Calculated properties

At the r²SCAN+rVV10 level, Tl2PrPmSe4 (P2/m) (remark: 4f levels left out) shows a calculated direct gap Eg^dir of 1.43 eV, a calculated E_gap with SO coupling of 1.26 eV and a calculated minimum direct band gap with spin-orbit coupling of 1.39 eV.
According to DFT (r2SCAN), tetragonal Sc5NS4 (I4/m, tetragonal) has a L* value of 65, a color coordinate a* of 8, a colour coordinate b* of 39 and a colour coordinate C* (CIELAB) of 40.
According to DFT (r2SCAN), tetragonal MgPdPt2 (P4/mmm, tetragonal) has an average Mg Bader charge of 1.65 e, an average Pd Bader charge of -0.28 e and an average Pt Bader charge of -0.69 e.
According to r²SCAN+U, monoclinic NiH2F6 (C2/c, monoclinic) has a net magnetization of 0.0 Bohr magnetons per atom.
At the DFT (r2SCAN) level, tetragonal TiNb5Pt2 (P-4m2, tetragonal) shows a resistivity–mean free path product along the worst axis of 18.6 ×10⁻¹⁶ Ω m².
At the r²SCAN+rVV10 level, Ra2Cu2NpSe5 (C2/m) shows a b-axis hole effective mass of 0.55 mₑ, a hole effective mass at 3° from the a axis of 1.6 mₑ and a hole effective mass at 3° from the c* axis of 6.5 mₑ.
At the r²SCAN+U level, LiTiSi2O6 clinopyroxene (C2/c, monoclinic) shows a m(Ti) of 0.71 μ_B.
At the r²SCAN+U level, triclinic Mg(VO)4(PO4)4 (P1, triclinic) shows an electron DOS mass mde of 5.9 mₑ, a CB effective density of states at 300 K of 3.6e+20 per cm³, a spacing of the two lowest conduction bands in the spin channel of the CBM of 0.34 eV, an exchange splitting between the conduction band minima of the two spin channels of 0.01 eV, a hole effective mass mp* of 7.3 mₑ and a valence band DOS mass of 6.6 mₑ.
According to DFT (r2SCAN), orthorhombic Mo2IrPt (Pmmm, orthorhombic) has a resistivity–mean free path product along the worst axis of 10.4 ×10⁻¹⁶ Ω m².
At the DFT (r2SCAN) level, monoclinic Fe5Al (C2/m, monoclinic) shows a mass per unit volume of 7.05 g/cc.
At the r²SCAN+rVV10 level, K3Ho3ZrSe8 (R-3m) (remark: 4f levels left out) shows a calculated band-gap energy of 1.7 eV.
According to DFT (r2SCAN), SrNi2Ge2 (P4/nmm) has a real part ε1 of the complex permittivity for 633 nm light of -7.0 and an imaginary dielectric function ε2(633 nm) of 10.
At the r²SCAN+rVV10 shifted to the HSE06 gap level, monoclinic BiSe2 (C2/m, monoclinic) shows a long-wavelength index of refraction of 3.84, a high-frequency dielectric constant of 14.7, a real refractive index (589 nm) of 4.34, a long-wavelength Δn of 0.517, a Δn at 589 nm of 1.460 and an optical absorption edge at 1 μm⁻¹ (direct transitions only) of 1.13 eV.
At the DFT (r2SCAN) level, tetragonal Cu2NiAl (P4/mmm, tetragonal) shows a L* value of 77, a color coordinate a* of -2, a colour coordinate b* of 1 and a colour coordinate C* (CIELAB) of 2.
At the r²SCAN with spin–orbit coupling level, monoclinic TlSbCl6 (C2/c, monoclinic) shows a spin splitting of the valence band of 0.00 meV, a spin-splitting coefficient αVB of 0.00 eV Å, a spin splitting of the conduction band of 0.00 meV and a spin-splitting parameter α of the conduction band of 0.00 eV Å.
According to DFT (r2SCAN), tetragonal CsNa(SH)2 (I4/m, tetragonal) has a calculated band-gap energy of 3.9 eV.